Calculations on the polar Pca2₁ phase of HfO2 with 3.12 cat.% Si and 3.12 cat.% Ti (fully relaxed, single Hf30SiTiO64 SQS) with HSE06 (remark: not checked against measurements) yield a Hill bulk modulus of 178 GPa and a Hill shear modulus of 97 GPa.
Calculations on Ce-doped m-Hf0.5Zr0.5O2 (P21/c), 6.25 cat% Ce (lattice-matched to the polar phase's (111) plane under -1% biaxial strain, own minimum-energy orientation, cation disorder from a single Hf15Zr15Ce2O64 SQS) with PBEsol (remark: not checked against measurements; the monoclinic phase is strongly distorted) yield a theoretical band gap (counting any defect levels) of 2.27 eV.
With r2SCAN + T-matrix and Boltzmann transport, we obtain for an interstitial Li atom in beta-Ga2O3 (space group C2/m, monoclinic) (q = +1, w/o free-carrier scattering, directional avg.) (remark: this method missed its lab check on dopants that give free carriers; the defect's scattering is probably a little low) a lattice thermal conductivity at 300 K (1e17 defects/cm³) of 18.7 W/(m K), a lattice thermal conductivity at 300 K (1e18 defects/cm³) of 18.7 W/(m K), a lattice thermal conductivity at 300 K (1e19 defects/cm³) of 18.4 W/(m K), a lattice thermal conductivity at 300 K (1e20 defects/cm³) of 16.3 W/(m K) and a lattice thermal conductivity at 300 K (1e21 defects/cm³) of 10.3 W/(m K).
With r2SCAN, we obtain for Ni substituting for W at the Σ9 (114)[1-10] symmetric tilt grain boundary in bcc W (one Ni atom per 0.21 nm² of boundary, pulled along its normal at 0 K with the lateral lattice held, 34-site bicrystal 4.5 Å across at its narrowest with boundaries 13 Å apart, strain counted from the clean bicrystal's length) (remark: not fully relaxed) a radius of the largest void, to the nearest nucleus (at 12% strain) of 3.0 Å and a largest lateral slip between neighbouring atoms (at 12% strain) of 1.7 Å.
With ωB97M-V//ωB97X-D3(BJ), we obtain for the WF2Cl3 + Cl⁻ channel of DEA to gaseous WF2Cl4 (remark: not checked against measurements; far from the other functionals) a thermochemical threshold energy at 0 K of -1.40 eV.
Calculations on Ni_Ru in Ru(10-10) (site depth 3.0 Å) with rev-vdW-DF2 (remark: this method missed its lab check on pure metals) yield a substitution energy (Ni taken from ferromagnetic solid Ni, Ru returned to solid Ru) of 0.45 eV and a segregation energy (from the like site 4.6 Å deep, negative if this site is favored) of 0.13 eV.
Calculations on the gas-phase electron-impact dissociative ionization AlH(NCO) + e⁻ → NCO⁺ + AlH + 2e⁻ with B2GP-PLYP-D3(BJ)//ωB97X-D3(BJ) (remark: not checked against measurements) yield a thermochemical threshold energy at 0 K of 15.68 eV.
With HSE06, we obtain for interstitial oxygen in amorphous indium gallium oxide (In:Ga = 1:2) (site forming a peroxide in charge state 0, one O bonded to Ga (1.95 Å) and In (2.25 Å), the other to Ga (1.97 Å) and In (2.30 Å)) (remark: a learned potential made the glass; not checked against measurements, and a related check on crystals missed; a single hole may be bound too weakly; one site in one model; includes a lasting rearrangement of the glass; a lower form of another sort isn't counted) an effective correlation energy U of -0.97 eV.
With transition-state theory on r2SCAN+rVV10, we obtain for the reaction C2H7ClNSi* + H* → C2H8ClNSi at a full inhibitor layer of dichlorodimethylsilane (bound by SiMe2Cl2 + H* → SiC2H6Cl* + HCl; 2.6 per nm²) on amorphous Si3N4 film surface with NH2 and NH site densities of 4.3 and 4.3 nm⁻², respectively (cell footprint 1.16 nm²) (remark: this method missed its lab check on layers' densities and losses; its edge-sharing tetrahedra may be unusually reactive; one patch of a glass that a learned potential made; the products lie above the transition state; the slab has a lower form) a Arrhenius activation energy of the forward reaction (250 °C) of 2.30 eV, a log10 of the prefactor of the forward reaction in s⁻¹ (250 °C) of 13.1 and a log10 of the rate constant of the forward reaction in s⁻¹ (250 °C) of -9.1.
With r2SCAN+rVV10, we obtain for wurtzite-type BeO (stress-free, single domain) (remark: not checked against measurements) a piezoelectric constant d33 of 0.7 pm/V, a piezoelectric constant d31 of -0.4 pm/V, a piezoelectric constant d15 of -0.4 pm/V and a piezoelectric constant d33,f of a clamped film (along c) of 0.56 pm/V.
Calculations on an O atom (bonded to 2 In and 1 Ga; 3.45 Å from the defect) at an O vacancy holding two H (charge +2; as one H on metal and a hydroxyl; the missing O was bonded to 2 In, 1 Ga and 1 Zn; nearest metals Zn at 2.0 Å, Ga at 2.1 Å, In at 2.5 Å, In at 2.9 Å and Ga at 3.2 Å) in a-In–Ga–Zn–O with cation ratio In:Ga:Zn = 1:2:1 with r2SCAN (remark: such values missed their lab check; a learned potential made the glass) yield a quadrupole coupling C_Q of ¹⁷O of 4.91 MHz and a field-gradient asymmetry η of 0.17.
Calculations on Hf0.5Zr0.5O2 doped with 12.5% Mo (cation-site basis) in the polar orthorhombic Pca2_1 phase, with 6.25% cation vacancies (cation-site basis) as charge compensation (zero stress, one Zr14Hf12Mo4O64 SQS supercell, coherent switching path through the t-phase) with r2SCAN (remark: not checked against measurements; the tetragonal structure is distorted) yield a switching barrier of 73.6 meV per formula unit, an energy of the reversed state relative to the start, with the dopants left in place of 27.2 meV per formula unit and a spontaneous polarization (half the charge switched along c) of 31.1 μC/cm².